1. non-bridging O bonded to one Al near the a-Al$_2$O$_3$/1L WSe$_2$ interface, 1.0 Å deep in a-Al$_2$O$_3$, measured from interface 2: HSE06+D3(BJ) (remark: one site in one model; one charge is only metastable; a nearby site is lower; a lower state of another sort isn't counted; includes a wider rearrangement of the stack; the defect moves or rebonds away from this site; this method missed its lab check; includes rebonding) mass-weighted displacement ΔQ between the charge states (0/-1) 6.5 amu^½ Å
2. the gas-phase dissociative ionization e⁻ + Ti(NMe2)3(O2CH) → Ti(NMe2)3⁺ + O2CH + 2 e⁻: B2GP-PLYP-D3(BJ)//ωB97X-D3(BJ) (remark: not checked against measurements) thermochemical threshold energy at 0 K 10.72 eV
3. hydroxylated (001) surface of monoclinic ZrO$_2$ with 7.5 bridging OH groups per nm², N atom (in C6H16HfN2; bonded to 2 C and Hf) of the adsorbed product of the step O-H* + O-Hf(NEtMe)3* → (O)2Hf(NEtMe)2* + HNEtMe (earlier: Hf(NEtMe)4 binds at O-H and loses NEtMe as HNEtMe), adsorbed at a surface density of 0.93 × 10¹⁴ per cm²: r²SCAN+rVV10 (remark: the product may have lower forms) bond length N-C 1.45 Å, bond length N-Hf 2.04 Å, height above the adsorbate-free surface's top heavy atom 2.7 Å
4. Cl on O's site in amorphous In-Ga-Zn oxide (In:Ga:Zn = 3:2:1), at an O site originally bonded to Ga at 1.88 Å, Zn at 1.98 Å, In at 2.36 Å, In at 2.58 Å: HSE06 (relaxed in HSE06) (remark: a learned potential made the glass; not checked against measurements; one site in one model) Fermi level, counted upwards from the conduction band minimum, at which the ion takes two electrons and parts into a neutral O vacancy and a distant ion (charge +1) 1.00 eV
5. TiN(111) capped by a complete NH layer occupying the next N layer's sites, reaction N-H* + GaMe3 → N-GaMe2* + CH4 (first ligand exchange), 0.93 nm² supercell: transition-state theory on rev-vdW-DF2//r²SCAN+rVV10 (remark: r2SCAN+rVV10 missed its lab check on barriers) log10 of the rate constant of crossing the barrier in s⁻¹ (from the adsorbed state, 100 °C) 0.5, log10 of the rate constant of crossing the barrier in s⁻¹ (from the adsorbed state, 200 °C) 3.1, log10 of the rate constant of crossing the barrier in s⁻¹ (from the adsorbed state, 300 °C) 4.7, log10 of the rate constant of crossing the barrier in s⁻¹ (from the adsorbed state, 400 °C) 5.9
6. GaP, O–N defect pair ($\mathrm{O_{P}}$–$\mathrm{N_{P}}$), charge 0, spin 1/2, about Cs symmetry, nucleus: N with 4 Ga at 2.02 to 2.05 Å, part of the defect, 2.05 Å from the atom with the most spin: hybrid DFT (HSE06) principal ¹⁴N hyperfine value (smallest in size) 34.3 MHz, principal ¹⁴N hyperfine value (middle in size) 34.4 MHz, principal ¹⁴N hyperfine value (largest in size) 44.0 MHz, core-polarization part of the isotropic ¹⁴N hyperfine coupling -2.72 MHz
7. N at the Σ7 (321)[-111] symmetric tilt grain boundary in bcc W, one segregated atom for every 0.94 nm² of boundary: RPBE (remark: the same calculation in r2SCAN missed its lab check) segregation energy from an interstitial site in bulk W (negative if bound) (most stable site) -2.14 eV
8. an extra Mn atom in amorphous Si3N4, charge +2, mean over cells' lowest sites: DFT (r2SCAN) (remark: a learned potential made the glass; the guest binds to a flaw of the glass in some cells) Bader charge of Mn 1.38 e, net spin moment 5 μB
9. diamond(111), with one H on each top C atom, after adsorbing 18.3 O per nm², reaction 1/2 O2(g) → O(surface), 0.88 nm² cell: HSE06//r²SCAN+rVV10 (remark: r2SCAN+rVV10 missed its lab check on metals) mean reaction energy (from zero up to this coverage) -1.36 eV, mean reaction energy (from 9.1 per nm² up to this coverage) -1.01 eV
10. monoclinic HfO$_2$ [P2$_1$/c], N–Ba defect pair ($\mathrm{N_{O}}$–$\mathrm{Ba_{Hf}}$), charge +2, spin 1/2, on the O site with 3 Hf at a mean 2.08 Å, about C1 symmetry, nucleus: O with 1 N at 1.34 Å, 2 Hf at 2.11 to 2.53 Å and 1 Ba at 2.46 Å, 1.34 Å from the atom with the most spin: hybrid DFT (HSE06) net p spin on the atom (in its PAW sphere) 0.104 electrons
11. the gas-phase dissociative electron attachment e⁻ + ZnH(NHtBu) → Zn(NHtBu) + H⁻: CCSD(T)//ωB97X-D3(BJ) (remark: not checked against measurements) thermochemical threshold energy at 0 K 2.79 eV
12. N-for-O substitution in amorphous Ga-Zn oxide with 2 Ga to every 1 Zn, O site, first coordination shell in the undefected structure: 2 Ga (1.82, 1.95 Å) + 1 Zn (1.98 Å): HSE06 (relaxed in HSE06) (remark: a learned potential made the glass; not checked against measurements, and a related check on crystals missed; one site in one model) transition level below conduction band (+1/0) 1.01 eV, transition level below conduction band (0/-1) 0.79 eV, transition level above valence band (+1/-1) 2.33 eV, transition level above valence band (+1/0) 2.22 eV, transition level above valence band (0/-1) 2.44 eV
13. H substituting for one N atom in the first atomic plane of the N-terminated (10-11) surface of TaN in the ε phase, H at the vacancy edge, cost of creating the vacancy included: r²SCAN+rVV10 on rescaled rev-vdW-DF2 geometries (remark: the same calculation in rev-vdW-DF2 missed its lab check on pure metals) substitution energy (H taken from gaseous ½ H2, N returned to gaseous NH3 minus 3/2 H2) 1.50 eV, segregation energy (from the like site 4.8 Å deep, negative if this site is favored) -1.60 eV
14. a-InGaZnO (In:Ga:Zn = 10:1:1), O atom (neighbours In at 2.05 Å (which has 6 O), In at 2.10 Å (5 O), In at 2.10 Å (5 O); 2.07 Å from the defect) at an O vacancy (charge +2; the missing O was bonded to 3 In; nearest metals In at 1.8 Å, In at 2.4 Å, In at 2.5 Å, In at 3.2 Å and In at 3.3 Å), broadened by 1 eV, energy scale aligned to the experimental peak of ZnO: LAK with a full core hole on r²SCAN geometries (remark: not checked against measurements; a learned potential made the glass) peak cross-section of the O K-edge absorption (1st of 6 peaks) 0.81 Mb, peak cross-section of the O K-edge absorption (2nd of 6 peaks) 0.79 Mb, peak cross-section of the O K-edge absorption (3rd of 6 peaks) 0.53 Mb, peak cross-section of the O K-edge absorption (4th of 6 peaks) 0.52 Mb, peak cross-section of the O K-edge absorption (5th of 6 peaks) 0.52 Mb, peak cross-section of the O K-edge absorption (6th of 6 peaks) 0.53 Mb
15. ZnO, vacancy–Cu defect pair ($\mathrm{V_{Zn}}$–$\mathrm{Cu_{Zn}}$), overall spin moment 3 μB when the defect charge is 0, 2 μB when it is -1: hybrid DFT (HSE06) (remark: a lower electronic state was found; such values missed their lab check) relaxation energy (charge 0, from the geometry of charge -1) 0.57 eV, Huang Rhys factor (charge 0, from the geometry of charge -1) 18, effective phonon energy (charge 0, along the 0/-1 configuration coordinate) 24 meV, relaxation energy (charge -1, from the geometry of charge 0) 0.87 eV, Huang Rhys factor (charge -1, from the geometry of charge 0) 25, effective phonon energy (charge -1, along the 0/-1 configuration coordinate) 31 meV
16. amorphous In-Ga oxide (In:Ga = 1:5), O atom (bonded to 4 Ga; to 3 Ga without the defect; 3.78 Å from the defect) at an O vacancy (charge +2; the missing O was bonded to 3 Ga; nearest metals Ga at 2.0 Å, Ga at 2.0 Å, Ga at 2.3 Å, Ga at 2.8 Å and Ga at 3.0 Å): LAK on r²SCAN geometries (remark: such values missed their lab check; a learned potential made the glass) quadrupole coupling C_Q of ¹⁷O 3.97 MHz
17. β-Si$_3$N$_4$(0001) slab terminated by 6.0 OH and 6.0 NH per square nanometer of surface, O atom (bonded to N and Si of the surface; accepting an H bond from O) of adsorbed atomic O, adsorbed at a surface density of 0.67 × 10¹⁴ per cm²: r²SCAN on r²SCAN+rVV10 geometries (remark: the surface is metastable, as it has a lower form; a bond of the surface opens) Bader charge of O (ground state) -1.00 e
18. NO on Ru(0001) at an initial Cp coverage of 1.9 nm⁻², supercell area of 1.59 nm²: r²SCAN+rVV10//rev-vdW-DF2 (remark: the same calculation in rev-vdW-DF2 missed its lab check on clean surfaces) adsorption energy (negative if bound) -3.04 eV
19. single Pb adatom on uncoated GaN(10-10): rev-vdW-DF2 (remark: the same calculation in r2SCAN+rVV10 missed its lab check on barriers; assumes that the spin changes freely along the path) hopping diffusion barrier in the easiest direction 0.340 eV, hopping diffusion barrier in the second easiest direction 1.258 eV
20. Pmc2₁ MgZnO$_2$ with an Sb-for-Zn substitution level of 3.12% (6.6×10²⁰ cm⁻³), ordered alloy, periodic array of neutral dopants, at the undoped r2SCAN lattice, site symmetry m: DFT (r2SCAN) (remark: not checked against measurements; another form is close in energy, and other methods may prefer it) change from spin-orbit coupling in the Fermi level's depth in the band (undoped host with as many electrons in rigid bands) 0.000 eV
21. amorphous In-Ga-Zn oxide (In:Ga:Zn = 2:1:3), O atom (bonded to 2 In and 1 Zn; 3.30 Å from the defect) at an O vacancy (charge +2; the missing O was bonded to 2 In and 2 Zn; nearest metals In at 2.4 Å, In at 2.4 Å, Zn at 2.6 Å, Zn at 3.4 Å and Zn at 3.5 Å): DFT (r2SCAN) (remark: not checked against measurements; a learned potential made the glass; without the cell's charged background, about 0.2 eV higher per unit of positive charge; with the core hole its sign may differ) initial-state O 1s binding-energy shift (relative to its element's mean in the defect-free film) -0.39 eV, initial-state O 1s binding-energy shift (relative to the same atom without the defect) 0.15 eV
22. clean GaAs(110), neutral O atom on As's site, 1.35 nm² cell: r²SCAN+rVV10 (remark: includes a rearrangement of the surface) mean length of the O atom's bonds to the host (in the top atomic layer) 1.98 Å, mean length of the O atom's bonds to the host (in the third atomic layer) 1.99 Å, mean length of the O atom's bonds to the host (in the fourth atomic layer) 2.00 Å
23. 4H-SiC [P6$_3$mc], vacancy–S defect pair ($\mathrm{V_{C}}$–$\mathrm{S_{C}}$), 4H polytype, charge +1, spin 1/2, on the hexagonal site of C and the quasi-cubic site of C, about Cs symmetry, nucleus: S with 4 Si at 2.15 to 2.44 Å, part of the defect, 3.48 Å from the atom with the most spin: DD-PBE0 on HSE06 geometries (remark: the isotropic part lacks core polarization) isotropic ³³S hyperfine coupling a -6.36 MHz, axial ³³S hyperfine coupling b (A∥ = a + 2b) -0.28 MHz
24. a-InGaO (In:Ga = 3:1), In atom (bonded to 5 O; to 4 O without the defect; 3.62 Å from the defect) at interstitial H (charge -1; as H on metal; nearest metals Ga at 1.6 Å, In at 2.3 Å, In at 3.0 Å, Ga at 3.4 Å and In at 3.5 Å): DFT (r2SCAN) (remark: such values missed their lab check, which had only other elements; a learned potential made the glass; usually not the lowest form at this charge; includes a lasting rearrangement of the glass) quadrupole coupling C_Q of ¹¹⁵In -252 MHz, field-gradient asymmetry η 0.83